Simulation summary

compound, case, method, new germanium–nitrogen bond length in the product [Å]
"Ge(111), with one F on each top Ge atom", "etch step (*Ge)3GeF + NH3(g) → (*Ge)3Ge(NH2) + HF(g) (NH3 replacing F), 1.25 nm² cell", r2SCAN+rVV10, 1.82